VSbO5 (C2/c) / r²SCAN+U / static dielectric constant: 10.1
NaRu2O4 (Pnma) / r²SCAN / volume: 10.6 Å³ per atom
Na3Sn2 (R-3m) / r²SCAN / density: 3.54 g/cm³ / energy above competing phases: 34 meV/atom / cohesive energy: 2.17 eV/atom / states at Fermi level: 0.33 per eV per atom
ZrNb2C2 (R-3m) / Meep, on r²SCAN / wire-grid extinction ratio at 365 nm: 29.4 dB / wire-grid transmittance at 365 nm: 65 %
Ru5Rh4 (I4/mmm) / r²SCAN+rVV10 / bulk modulus: 321 GPa
AgHg2GaS4 (Pmn21) / DD-r²SCANH with spin-orbit coupling / excess of the least direct gap over the band gap by DD-r2SCANH: 0.00 eV
RaPb3O4 (P-62c) / HSE / calculated least direct gap: 2.94 eV / calculated band gap with spin-orbit coupling: 2.86 eV / density: 8.57 g/cm³ / energy above competing phases: -18 meV/atom
sulvanite-type Cu3TaTe4 / r²SCAN+rVV10 / formation energy: -0.29 eV per atom